Simulation summary

According to r2SCAN meta-GGA, the neutral point defect Bi_Ag (site 2 of 2) in MgAg6Bi in P-6m2, No. 187 (24 atoms/cell) has a mean outward shift of the defect site's first shell of neighbours of 0.096 Å and a largest shift of a host atom of 0.187 Å.
At the r2SCAN meta-GGA level, the neutral point defect Hg_Si in Cu2HgSiSe2Te2 in Fmm2, No. 42 (32 atoms/cell) shows a mean outward shift of the defect site's first shell of neighbours of 0.256 Å and a largest shift of a host atom of 0.396 Å.
At the r2SCAN meta-GGA level, the neutral point defect Vac_Pt in Nb6VPt in I4/mmm, No. 139 (32 atoms/cell) shows a mean outward shift of the defect site's first shell of neighbours of -0.088 Å and a largest shift of a host atom of 0.088 Å.
At the r2SCAN meta-GGA level, the neutral point defect V_Mg in MgCd2ZnSe4 in P-42m, No. 111 (32 atoms/cell) shows a mean outward shift of the defect site's first shell of neighbours of -0.132 Å and a largest shift of a host atom of 0.152 Å.
At the r2SCAN meta-GGA level, the neutral point defect V_Y in YHfPt6 in P4/mmm, No. 123 (32 atoms/cell) shows a mean outward shift of the defect site's first shell of neighbours of -0.068 Å and a largest shift of a host atom of 0.110 Å.
According to r2SCAN meta-GGA, the neutral point defect V_Sc in ScZnGaAl in Pmmm, No. 47 (32 atoms/cell) has a mean outward shift of the defect site's first shell of neighbours of -0.103 Å and a largest shift of a host atom of 0.123 Å.
At the r2SCAN meta-GGA level, the neutral point defect Ni_Pt in Rh2PtNiAl4 in R-3m, No. 166 (32 atoms/cell) shows a mean outward shift of the defect site's first shell of neighbours of -0.031 Å and a largest shift of a host atom of 0.066 Å.
At the r2SCAN meta-GGA level, a neutral Po vacancy in FrYPo2 in P63/mmc (32-atom cell) shows a mean outward shift of the defect site's first shell of neighbours of 0.086 Å and a largest shift of a host atom of 0.088 Å.
At the r2SCAN meta-GGA level, a neutral P vacancy in CoP2O7 in C2 (30-atom cell) shows a mean outward shift of the defect site's first shell of neighbours of 0.369 Å and a largest shift of a host atom of 0.625 Å.
According to r2SCAN meta-GGA, the neutral point defect Nb_Ta in TiTaNbRu3 in P4mm, No. 99 (24 atoms/cell) has a mean outward shift of the defect site's first shell of neighbours of 0.009 Å and a largest shift of a host atom of 0.012 Å.
According to DFT (PBEsol), a neutral H vacancy (next to 9 H and 3 Lu) in LuH3 in P-3c1 (24-atom cell) has a mean outward shift of the defect site's first shell of neighbours of -0.016 Å and a largest shift of a host atom of 0.438 Å.
According to r2SCAN meta-GGA, a neutral N vacancy (next to 1 P) in La3Ni2N3P2 in I4/mmm (50-atom cell) has a mean outward shift of the defect site's first shell of neighbours of -0.152 Å and a largest shift of a host atom of 0.152 Å.
According to r2SCAN meta-GGA, the neutral point defect Ag_Mg (next to 4 Ag, 7 Mg and 3 Rh) in Mg6RhAg2 in P-3m1, No. 164 (36 atoms/cell) has a mean outward shift of the defect site's first shell of neighbours of -0.009 Å and a largest shift of a host atom of 0.072 Å.
According to r2SCAN meta-GGA, the neutral point defect V_Rb in Rb2NaRhBr6 in P-3m1, No. 164 (30 atoms/cell) has a mean outward shift of the defect site's first shell of neighbours of 0.057 Å and a largest shift of a host atom of 0.091 Å.
At the r2SCAN meta-GGA level, the neutral point defect V_C (site 2 of 4) in Si8C7Ge in Amm2, No. 38 (32 atoms/cell) shows a mean outward shift of the defect site's first shell of neighbours of 0.065 Å and a largest shift of a host atom of 0.086 Å.
At the r2SCAN meta-GGA level, a neutral Fe vacancy in Hf6FeNi in C2/m (32-atom cell) shows a mean outward shift of the defect site's first shell of neighbours of -0.022 Å and a largest shift of a host atom of 0.085 Å.